DFT results

PNSe (I2_12_12_1)
functional: r2SCAN meta-GGA
remark: doubtful
CBM effective mass: 0.60 m₀

TlMgRhI6 (P312)
functional: r2SCAN meta-GGA
CBM effective mass: 0.84 m₀

Pb3Hf2ZrO9 (P3m1)
functional: r2SCAN meta-GGA
CBM effective mass: 0.36 m₀

Na2CaCl4 (Cmmm)
functional: DFT (PBEsol)
CBM effective mass: 0.42 m₀

FrScS2 (P6_3/mmc)
functional: SG4
CBM effective mass: 0.49 m₀

Zn2SnSiSb2P2 (P1)
functional: DFT-LDA
CBM effective mass: 0.30 m₀

SnPb4SeTe4 (C2/m)
functional: HSE06 hybrid DFT
remark: doubtful
CBM effective mass: 0.14 m₀

Ca2CdO3 (Immm)
functional: r²SCAN+D3(BJ)-ATM
CBM effective mass: 0.42 m₀